Calculated properties

[r²SCAN+rVV10] shorted metal-ferroelectric-metal structure of Pca2_1 Hf0.5Zr0.5O2(111) with Ru(0001) as top and bottom electrodes, 6 cation planes thick, ordered alloy, hcp Ru strained to fit the film, abrupt single-domain model, polarization counted from cubic fluorite, polarized from bottom to top, with one O vacancy just above cation plane 1 from the bottom (by its place in the cubic fluorite), on a site that is threefold in the bulk, one per 45 Å², neutral cell (remark: not checked against measurements): shortest vacancy–Zr distance after geometry optimization = 2.22 Å, shortest vacancy–Ru distance after geometry optimization = 2.47 Å, shortest vacancy–O distance after geometry optimization = 1.92 Å, shortest vacancy–Hf distance after geometry optimization = 2.17 Å
[r²SCAN+rVV10] a shorted capacitor of polar (Pca21) Hf0.5Zr0.5O2 (001) between Rh(110) electrodes, 8 cation planes thick, ordered alloy, fcc Rh strained to fit the film, abrupt single-domain model, polarization counted from cubic fluorite, polarized from bottom to top, with one O vacancy in the outermost layer at the top interface, one per 79 Å², neutral cell (remark: not checked against measurements): shortest vacancy–Zr distance after geometry optimization = 2.10 Å, shortest vacancy–Rh distance after geometry optimization = 2.19 Å, shortest vacancy–O distance after geometry optimization = 1.92 Å, shortest vacancy–Hf distance after geometry optimization = 1.72 Å
[r²SCAN+rVV10] shorted metal-ferroelectric-metal structure of Pca2_1 Hf0.5Zr0.5O2(001) with Mo(110) as top and bottom electrodes, 8 cation planes thick, ordered alloy, bcc Mo strained to fit the film, abrupt single-domain model, polarization counted from cubic fluorite, polarized from bottom to top, with one O vacancy between cation planes 6 and 7 from the bottom, on a site that is fourfold in the bulk, one per 79 Å², neutral cell (remark: not checked against measurements): shortest vacancy–Zr distance after geometry optimization = 2.06 Å, shortest vacancy–O distance after geometry optimization = 2.26 Å, shortest vacancy–Hf distance after geometry optimization = 2.15 Å